DFT results

niobium dioxide (space group I4_1/amd) by DFT (r2SCAN) -> formation energy from the elements -2.7 eV atom⁻¹; vs observed: NbO2 (I41/a): formation enthalpy = -194 kcal/mol (298 K)
Mo2RhCu5 intermetallic (space group Amm2) by hybrid DFT (HSE06) (remark: doubtful: it includes the strain energy of another functional's geometry) -> formation energy from the elements 0.3 eV atom⁻¹
Sr2HfBiO6 (space group P-1) by DFT (r2SCAN) -> formation energy from the elements -2.8 eV atom⁻¹
Ru4NiCu3Al8 (space group Amm2) by DFT (r2SCAN) -> formation energy from the elements -0.6 eV atom⁻¹
NbW6Al intermetallic (space group P4/mmm) by MACE-MPA-0 (machine-learned potential) -> formation energy from the elements 0.0 eV atom⁻¹
C16H28AgN2O2 (space group C2/c) by vdW-DF (remark: doubtful: it includes the strain energy of another functional's geometry) -> formation energy from the elements -0.2 eV atom⁻¹
Sc4PAsBi2 (space group P2/m) by DFT (r2SCAN) -> formation energy from the elements -1.2 eV atom⁻¹
Sc3PtCu2 intermetallic (space group P4/mmm) by hybrid DFT (HSE06) -> formation energy from the elements -0.7 eV atom⁻¹
Pt4Cd3Al intermetallic (space group I4/mmm) by optPBE-vdW -> formation energy from the elements -0.5 eV atom⁻¹
LiTiIrSi (lithium titanium iridium silicide) (space group F-43m) by DFT (r2SCAN) -> formation energy from the elements -0.9 eV atom⁻¹
Sr3Ca3Zn2 intermetallic (space group Pmma) by DFT (PBEsol) -> formation energy from the elements -0.1 eV atom⁻¹
AuAgCu6In4 intermetallic (space group P3m1) by mBEEF -> formation energy from the elements 0.0 eV atom⁻¹
Hf2ZrSnS8 (space group P-1), P-1 order by rev-vdW-DF2 -> formation energy from the elements -1.4 eV atom⁻¹
NbWS4 (space group Cm) by r2SCAN+rVV10 -> formation energy from the elements -1.1 eV atom⁻¹
GeBiGaTe4, 2D sheet by DFT (PBEsol) -> formation energy from the elements -0.1 eV atom⁻¹
Ti2Ni7 intermetallic (space group Fmmm) by hybrid DFT (HSE06) (remark: doubtful: it includes the strain energy of another functional's geometry) -> formation energy from the elements -0.2 eV atom⁻¹
Au5Al intermetallic (space group P4/mmm) by DFT-LDA -> formation energy from the elements -0.2 eV atom⁻¹
Rb4NaH5 (rubidium sodium hydride) (space group R-3m) by DFT (PBEsol) -> formation energy from the elements -0.2 eV atom⁻¹
HfTa3Nb4 (space group Cmmm) by DFT-LDA (remark: doubtful: it includes the strain energy of another functional's geometry) -> formation energy from the elements 0.1 eV atom⁻¹
Sc2O (scandium oxide) (space group P-3m1) by SevenNet-l3i5 (machine-learned potential) -> formation energy from the elements -1.9 eV atom⁻¹
CoPt2Fe intermetallic (space group P4/mmm) by DFT (PBEsol) -> formation energy from the elements -0.1 eV atom⁻¹
Co2FeB2 (space group P4/mbm) by DFT-LDA (remark: doubtful: it includes the strain energy of another functional's geometry) -> formation energy from the elements -0.3 eV atom⁻¹
Mo4GaTe4Se4 (space group F-43m) by DFT (r2SCAN) (remark: doubtful: it includes the strain energy of another functional's geometry) -> formation energy from the elements -0.5 eV atom⁻¹
PdInSn intermetallic (space group R3m) by PET-OMat-S (machine-learned potential) -> formation energy from the elements -0.2 eV atom⁻¹
RuPd3 intermetallic (space group Pm-3m) by DFT (r2SCAN) -> formation energy from the elements 0.2 eV atom⁻¹
MgZn4Se2Te3 (space group R3m) by DFT (r2SCAN) -> formation energy from the elements -0.7 eV atom⁻¹
SbNO2F6 (space group Cmmm) by SevenNet-l3i5+D3(BJ) (machine-learned potential) (remark: doubtful: it relaxed to a cell whose proportions differ from the given one's by over 8%) -> formation energy from the elements -1.7 eV atom⁻¹
Au2C3S3 (space group P-1) by WC (remark: doubtful: it includes the strain energy of another functional's geometry) -> formation energy from the elements 0.2 eV atom⁻¹
BaTiSe3 (space group Pm-3m) by TM -> formation energy from the elements -1.5 eV atom⁻¹
La2YIn3S6 (lanthanum yttrium indium sulfide) (space group C2/m) by DFT-LDA (remark: doubtful: it includes the strain energy of another functional's geometry) -> formation energy from the elements -1.5 eV atom⁻¹
GeSb2S2Te2 (space group Pmm2) by DFT (PBEsol) -> formation energy from the elements -0.1 eV atom⁻¹
Sc3Co2Zn intermetallic (space group P4/mmm), FM state by AM05 (remark: doubtful: it includes the strain energy of another functional's geometry) -> formation energy from the elements -0.3 eV atom⁻¹